Crystal; System; Functional; Remark; Isotropic ⁶⁹Ga hyperfine coupling a [MHz]; Axial ⁶⁹Ga hyperfine coupling b (A∥ = a + 2b) [MHz]
wurtzite gallium nitride; gallium vacancy (V_Ga), charge -1, spin 1, about Cs symmetry, nucleus: Ga with 4 N at 1.92 to 1.95 Å, 1.93 Å from the atom with the most spin, mean of 2 alike; r2SCAN on HSE06 geometries; "the isotropic part lacks core polarization; in a test radical the isotropic part was over 25% off the all-electron value"; -49.7; 1.54